DFT results

RaSr2(O2)3 [C2/c]
functional: HSE
calculated band gap: 4.59 eV

Li₂PbO₂ [I4/mmm, #139], (001) surface plane
functional: r²SCAN
ionization potential: 4.61 eV

Ba₃Sr₂Sc₄NbO₁₃ [P4/mmm, #123]
functional: r²SCAN
remark: the magnetic order is undecided
magnetic moment: 0.01 μB/atom

La₅Tl₃ [I4/mcm, #140], (101) surface plane
functional: r²SCAN
remark: on (101), next to La
barrier to splitting gaseous CH4 in r2SCAN: 0.68 eV
barrier to splitting adsorbed CH4 in r2SCAN: 0.87 eV
transition-state energy for splitting CH4 in r2SCAN: 0.68 eV
energy of CH4's fragments side by side in r2SCAN: -0.71 eV

TlY₃F₁₀ [Fm3̄m, #225]
functional: DD-r2SCANH with spin-orbit coupling
excess of the least direct gap over the band gap by DD-r2SCANH: 0.10 eV

L21 Co₂FeGa, (210) surface plane
functional: r²SCAN
surface energy: 2.45 J/m2

Na₁₅Au(CN₂)₈ [Cm, #8], spin polarization neglected
functional: r²SCAN
formation energy: -0.49 eV/atom

GdIn₇TeSe₁₉ [P2₁, #4]
functional: r2SCAN+rVV10
remark: the magnetic order is undecided
largest atomic moment: 6.99 μB
magnetisation: 0.10 T
lead of parallel spins over the best other order: 0.0 meV per magnetic atom